According to PBEsol, HfZr2N (space group #71) (remark: without LO-TO splitting) has a top zone-centre optical mode of 569 cm⁻¹. At the PET-MAD-S 1.6 (machine-learned potential) level, Hf3TaRh2 (space group #123) (remark: without LO-TO splitting) shows a top zone-centre optical mode of 179 cm⁻¹. According to PBEsol, Ti2GaN (space group #160) (remark: without LO-TO splitting) has a top zone-centre optical mode of 617 cm⁻¹. At the PBEsol level, Sc4Ru3Ga (space group #166) (remark: without LO-TO splitting) shows a top zone-centre optical mode of 270 cm⁻¹.